First-principles data

formula  symmetry  system  method  remark  result
Ga1 N1  -  Fe(Ga)-Zn(Ga), charge-state-specific ground-state geometry  HSE06  not checked against measurements  change in formation energy at a hydrostatic volume change of -1.5% (charge 0) 34 meV; change in formation energy at a hydrostatic volume change of +1.5% (charge 0) -36 meV; change in formation energy at -2% biaxial strain in the (001) plane (charge 0) -14 meV; change in formation energy at +2% biaxial strain in the (001) plane (charge 0) -47 meV; change in formation energy at -1% strain under uniaxial stress along [100] in the most favourable orientation (charge 0) -39 meV; change in formation energy at +1% strain under uniaxial stress along [100] in the most favourable orientation (charge 0) -27 meV
α-Al₂O₃  R3̄c  Cl(O)-Y(Al), charge-state-specific ground-state geometry  HSE06  the supercell may bias an open shell's anisotropy; not checked against measurements  change in formation energy at a hydrostatic volume change of -1.5% (charge +2, Fermi level at the valence band top) 597 meV; change in formation energy at a hydrostatic volume change of +1.5% (charge +2, Fermi level at the valence band top) -586 meV; change in formation energy at -2% biaxial strain in the (001) plane (charge +2, Fermi level at the valence band top) 1531 meV; change in formation energy at +2% biaxial strain in the (001) plane (charge +2, Fermi level at the valence band top) -1110 meV; change in formation energy at -1% strain under uniaxial stress along [100] in the most favourable orientation (charge +2, Fermi level at the valence band top) 218 meV; change in formation energy at +1% strain under uniaxial stress along [100] in the most favourable orientation (charge +2, Fermi level at the valence band top) -212 meV
4H-SiC  P6₃mc  Al incorporated on the Si sublattice adjacent to vanadium incorporated on the Si sublattice, charge-state-specific ground-state geometry  HSE06  not checked against measurements  change in formation energy at a hydrostatic volume change of -1.5% (charge -1, Fermi level at the valence band top) 164 meV; change in formation energy at a hydrostatic volume change of +1.5% (charge -1, Fermi level at the valence band top) -161 meV; change in formation energy at -2% biaxial strain in the (001) plane (charge -1, Fermi level at the valence band top) 370 meV; change in formation energy at +2% biaxial strain in the (001) plane (charge -1, Fermi level at the valence band top) -566 meV; change in formation energy at -1% strain under uniaxial stress along [100] in the most favourable orientation (charge -1, Fermi level at the valence band top) 10 meV; change in formation energy at +1% strain under uniaxial stress along [100] in the most favourable orientation (charge -1, Fermi level at the valence band top) -137 meV
Ga1 P1  -  Cd(Ga)-N(P), charge-state-specific ground-state geometry  HSE06  not checked against measurements  change in formation energy at a hydrostatic volume change of -1.5% (charge -1, Fermi level at the valence band top) -108 meV; change in formation energy at a hydrostatic volume change of +1.5% (charge -1, Fermi level at the valence band top) 102 meV; change in formation energy at -2% biaxial strain in the (001) plane in the most favourable orientation (charge -1, Fermi level at the valence band top) -259 meV; change in formation energy at +2% biaxial strain in the (001) plane in the most favourable orientation (charge -1, Fermi level at the valence band top) 7 meV; change in formation energy at -1% strain under uniaxial stress along [110] in the most favourable orientation (charge -1, Fermi level at the valence band top) -111 meV; change in formation energy at +1% strain under uniaxial stress along [110] in the most favourable orientation (charge -1, Fermi level at the valence band top) -6 meV
monoclinic ZrO2  P21/c  La on Zr's site next to interstitial F, in its lowest form at each charge  HSE06  not checked against measurements  change in formation energy at a hydrostatic volume change of -1.5% (charge -2, Fermi level at the valence band top) 309 meV; change in formation energy at a hydrostatic volume change of +1.5% (charge -2, Fermi level at the valence band top) -269 meV; change in formation energy at +2% biaxial strain in the (001) plane (charge -2, Fermi level at the valence band top) -478 meV; change in formation energy at -1% strain under uniaxial stress along [100] (charge -2, Fermi level at the valence band top) 108 meV; change in formation energy at +1% strain under uniaxial stress along [100] (charge -2, Fermi level at the valence band top) -104 meV
C  Fd3̄m  Sn(C)-Hᵢ, charge-state-specific ground-state geometry  HSE06  the pair may not be bound  change in formation energy at a hydrostatic volume change of -1.5% (charge -1, Fermi level at the valence band top) 959 meV; change in formation energy at a hydrostatic volume change of +1.5% (charge -1, Fermi level at the valence band top) -938 meV; change in formation energy at -2% biaxial strain in the (001) plane in the most favourable orientation (charge -1, Fermi level at the valence band top) 1636 meV; change in formation energy at +2% biaxial strain in the (001) plane in the most favourable orientation (charge -1, Fermi level at the valence band top) -2665 meV; change in formation energy at -1% strain under uniaxial stress along [110] in the most favourable orientation (charge -1, Fermi level at the valence band top) 360 meV; change in formation energy at +1% strain under uniaxial stress along [110] in the most favourable orientation (charge -1, Fermi level at the valence band top) -810 meV
α-quartz SiO₂  -  Ga(Si)-Hᵢ, charge-state-specific ground-state geometry  HSE06  not checked against measurements  change in formation energy at a hydrostatic volume change of -1.5% (charge 0) 35 meV; change in formation energy at a hydrostatic volume change of +1.5% (charge 0) -33 meV; change in formation energy at -2% biaxial strain in the (001) plane (charge 0) 102 meV; change in formation energy at +2% biaxial strain in the (001) plane (charge 0) -104 meV; change in formation energy at -1% strain under uniaxial stress along [100] in the most favourable orientation (charge 0) 4 meV; change in formation energy at +1% strain under uniaxial stress along [100] in the most favourable orientation (charge 0) -44 meV
wurtzite AlN  P63mc  Be on Al's site next to O on N's site, in its lowest form at each charge  HSE06  not checked against measurements  change in formation energy at a hydrostatic volume change of -1.5% (charge 0) -85 meV; change in formation energy at a hydrostatic volume change of +1.5% (charge 0) 77 meV; change in formation energy at -2% biaxial strain in the (001) plane (charge 0) -143 meV; change in formation energy at +2% biaxial strain in the (001) plane (charge 0) 75 meV; change in formation energy at -1% strain under uniaxial stress along [100] in the most favourable orientation (charge 0) -57 meV; change in formation energy at +1% strain under uniaxial stress along [100] in the most favourable orientation (charge 0) -2 meV